LDA predicts that CsRbTeI6 [F-43m] (+4.5% uniaxial strain along [001]) (remark: doubtful) has a directional harmonic mean hole mass ⟨1/m$_h$*⟩⁻¹ of 0.653 m₀.
PBEsol predicts that Ca$_3$PH$_3$ [Pm-3m, cubic] (same cell size and shape as Ca$_3$PF$_3$) has a directional harmonic mean hole mass ⟨1/m$_h$*⟩⁻¹ of 1.288 m₀.
r2SCAN gives SiO$_2$ [Imma, orthorhombic] (remark: doubtful) a directional harmonic mean hole mass ⟨1/m$_h$*⟩⁻¹ of 1.897 m₀.
PW91 gives Cs2AgGaCl6 [P-3m1] (+0.8% uniaxial strain along [0001]) (remark: doubtful) a directional harmonic mean hole mass ⟨1/m$_h$*⟩⁻¹ of 4.664 m₀.
LDA predicts that Pb$_2$CdBr$_6$ [P3m1, trigonal] has a directional harmonic mean hole mass ⟨1/m$_h$*⟩⁻¹ of 0.786 m₀, a shear modulus (VRH average) of 9.08 GPa, a Young's modulus (Voigt–Reuss–Hill average) of 23.89 GPa, a C11 of 39.39 GPa and a C12 of 18.84 GPa.
r2SCAN gives Li$_5$PS$_4$Cl$_2$ [Amm2, orthorhombic] a directional harmonic mean hole mass ⟨1/m$_h$*⟩⁻¹ of 1.480 m₀.
PBEsol gives Pb3CdSeTe3 [Amm2] (+1.2% shear strain between [010] and [100]) a directional harmonic mean hole mass ⟨1/m$_h$*⟩⁻¹ of 0.092 m₀, a strain-induced change in total energy of 0.193 meV per atom and a stress in shear of 0.158 GPa.
r2SCAN+rVV10 predicts that ordered In$_{0.5}$Ga$_{0.5}$AlO$_3$ [Cm, monoclinic] (biaxially strained by +1% in the (001) plane) (remark: doubtful) has a directional harmonic mean hole mass ⟨1/m$_h$*⟩⁻¹ of 5.542 m₀.
r2SCAN+rVV10 gives MoSeTe [R3m, rhombohedral] a directional harmonic mean hole mass ⟨1/m$_h$*⟩⁻¹ of 0.982 m₀.
PBEsol predicts that ordered Cd$_{0.5}$Zn$_{0.5}$Sc$_2$O$_4$ [F-43m, cubic] (under an applied pressure of 20 GPa) has a directional harmonic mean hole mass ⟨1/m$_h$*⟩⁻¹ of 0.912 m₀.
PBEsol gives CaZn$_3$O$_4$ [I-42m, tetragonal] (uniaxial strain ∥ [100]: +1%) a directional harmonic mean hole mass ⟨1/m$_h$*⟩⁻¹ of 1.040 m₀, a strain-induced change in total energy of 0.179 meV per atom and an applied uniaxial stress (σ > 0 for tension) of 0.495 GPa.
LDA predicts that ordered Cs$_{0.5}$Rb$_{1.5}$Se$_3$ [Cm, monoclinic] (biaxially strained by -4.5% in the (001) plane) has a directional harmonic mean hole mass ⟨1/m$_h$*⟩⁻¹ of 1.209 m₀.
PBE+D3(BJ) predicts that ordered Sc$_2$Se$_{1.5}$Te$_{1.5}$ [P2/m, monoclinic] (remark: doubtful: the gap is so narrow that the bands may be inverted) has a directional harmonic mean hole mass ⟨1/m$_h$*⟩⁻¹ of 0.238 m₀.
mBJ predicts that PbSrZr$_2$O$_6$ [Amm2, orthorhombic] has a directional harmonic mean hole mass ⟨1/m$_h$*⟩⁻¹ of 1.808 m₀.
PBEsol gives Cu$_2$ZnHfS$_4$ [I-4, tetragonal] (remark: doubtful) a directional harmonic mean hole mass ⟨1/m$_h$*⟩⁻¹ of 0.805 m₀.
PBE predicts that ordered In$_{0.4}$Ga$_{0.6}$N [C2, monoclinic] has a directional harmonic mean hole mass ⟨1/m$_h$*⟩⁻¹ of 0.172 m₀, a shear modulus (VRH average) of 77.84 GPa, a Young's modulus (Voigt–Reuss–Hill average) of 198.9 GPa, an isotropic Poisson ratio (VRH) of 0.278 and an estimated Vickers hardness (empirical correlation) of 11.75 GPa.
optB86b-vdW predicts that Ga4Se3S [P3m1] (-2% biaxial strain in the (0001) plane) has a directional harmonic mean hole mass ⟨1/m$_h$*⟩⁻¹ of 0.292 m₀.
r2SCAN predicts that Sr$_2$ScNbO$_6$ [I4/m, tetragonal] (uniaxial strain ∥ [100]: +1.5%) (remark: doubtful) has a directional harmonic mean hole mass ⟨1/m$_h$*⟩⁻¹ of 2.031 m₀.
RPBE predicts that Li2TaNbS6 [R3] has a directional harmonic mean hole mass ⟨1/m$_h$*⟩⁻¹ of 0.831 m₀.
PBEsol gives ordered In$_{0.75}$Ga$_{0.25}$P [R3m, rhombohedral] a directional harmonic mean hole mass ⟨1/m$_h$*⟩⁻¹ of 0.135 m₀.
PBE+D3(BJ) gives ordered In$_{0.1}$Ga$_{0.1}$Al$_{0.8}$Sb [Cm, monoclinic] a directional harmonic mean hole mass ⟨1/m$_h$*⟩⁻¹ of 0.136 m₀.
TASK gives ordered Zn$_{0.5}$Cd$_{0.5}$SnO$_3$ [R3, rhombohedral] a directional harmonic mean hole mass ⟨1/m$_h$*⟩⁻¹ of 2.595 m₀.
PBEsol predicts that a nanosheet of In$_2$Ga$_4$Se$_3$S$_3$ (+6% uniaxial strain along the shortest lattice vector, other dimensions fixed) (remark: doubtful) has a directional harmonic mean hole mass ⟨1/m$_h$*⟩⁻¹ of 3.357 m₀.
PBE gives SiWO$_5$ [Pm, monoclinic] (biaxially strained by +1% in the (001) plane) (remark: doubtful) a directional harmonic mean hole mass ⟨1/m$_h$*⟩⁻¹ of 3.679 m₀.